Simulation summary

Task: estimate the RPBE at r2SCAN's lattice result for the Ge-Si pair (Ge_Si–Si_i) in Si (charge +2, C2v symmetry, atom: the defect's Si, with 9 Si and 1 Ge as neighbours).
Answer: Einstein frequency along the stiffest axis (all other atoms fixed, 64-site supercell, single k-point) 247 cm⁻¹

Task: estimate the DFT (r2SCAN) result for the Al-H pair (Al_Hf–H_i) in monoclinic HfO2 (space group P21/c, monoclinic) (charge -2, C1 symmetry, atom: the defect's Al, with 6 O as neighbours).
Answer: ωE (stiffest axis, all other atoms clamped) 455 cm⁻¹, Einstein wavenumber along the intermediate principal axis (all other atoms fixed) 334 cm⁻¹ and single-atom vibrational frequency in the softest direction with all other atoms frozen 303 cm⁻¹

Q: What does HSE06 at r2SCAN's lattice give for P on Si's site in β-Si3N4 (space group P63/m) (charge +1, Cs symmetry, atom: the defect's P, with 4 N as neighbours)?
A: The ωE (stiffest axis, all other atoms clamped) is 649 cm⁻¹.

Q: What does HSE06 at r2SCAN's lattice give for C on O's site next to interstitial Na in alpha-quartz SiO2 (space group P3221) (charge -1, C1 symmetry, atom: the defect's C, with 3 Si as neighbours)?
A: The ωE (stiffest axis, all other atoms clamped) is 1055 cm⁻¹.

Task: estimate the PBEsol at r2SCAN's lattice result for the F-vacancy pair (FC–VC) in 4H-SiC (4H polytype, charge -1, C1 symmetry, atom: the defect's F, with 1 Si as neighbours).
Answer: ωE (stiffest axis, all other atoms clamped) 606 cm⁻¹

Task: estimate the DFT (r2SCAN) result for the C-C pair (CAl–CO) in α-Al2O3 (charge -1, C1 symmetry, atom: the other of the defect's two C, with 1 C and 3 Al as neighbours).
Answer: ωE (stiffest axis, all other atoms clamped) 1213 cm⁻¹, Einstein wavenumber along the intermediate principal axis (all other atoms fixed) 803 cm⁻¹ and single-atom vibrational frequency in the softest direction with all other atoms frozen 565 cm⁻¹

Task: estimate the DFT (r2SCAN) result for the S-H pair (S_O–H_i) in β-Ga2O3 (space group C2/m, monoclinic) (charge +1, at a 3-fold site of O, C1 symmetry, atom: the defect's H, with 1 O as neighbours) (remark: the structure may be metastable in r2SCAN).
Answer: ωE (stiffest axis, all other atoms clamped) 3354 cm⁻¹, Einstein wavenumber along the intermediate principal axis (all other atoms fixed) 976 cm⁻¹ and single-atom vibrational frequency in the softest direction with all other atoms frozen 644 cm⁻¹

Q: What does DFT (r2SCAN) give for a vacancy of O next to interstitial H in HfSiO4 (space group I41/amd) (charge +1, Cs symmetry, atom: the defect's H, with 1 Si and 1 Hf as neighbours) (remark: the H fills the vacancy)?
A: The ωE (stiffest axis, all other atoms clamped) is 2022 cm⁻¹, the Einstein wavenumber along the intermediate principal axis (all other atoms fixed) is 962 cm⁻¹ and the single-atom vibrational frequency in the softest direction with all other atoms frozen is 753 cm⁻¹.

Task: estimate the DFT (r2SCAN) result for the F-N pair (FO–NO) in ordered Hf0.5Zr0.5O2 (space group Pc, monoclinic) (polar orthorhombic phase, Hf and Zr in alternate (001) planes, charge +2, at a 3-fold site of O, C1 symmetry, atom: the defect's F, with 2 Hf, 1 Zr and 2 O as neighbours) (remark: the structure may be metastable in r2SCAN).
Answer: ωE (stiffest axis, all other atoms clamped) 433 cm⁻¹, Einstein wavenumber along the intermediate principal axis (all other atoms fixed) 308 cm⁻¹ and single-atom vibrational frequency in the softest direction with all other atoms frozen 238 cm⁻¹

Task: estimate the DFT (r2SCAN) result for the Al-Si pair (AlGa–SiGa) in InGaZnO4 (space group P2/m, monoclinic) (Ga and Zn ordered in rows, charge +1, C1 but nearly Cs symmetry, atom: the defect's Al, with 4 O as neighbours).
Answer: ωE (stiffest axis, all other atoms clamped) 552 cm⁻¹, Einstein wavenumber along the intermediate principal axis (all other atoms fixed) 507 cm⁻¹ and single-atom vibrational frequency in the softest direction with all other atoms frozen 425 cm⁻¹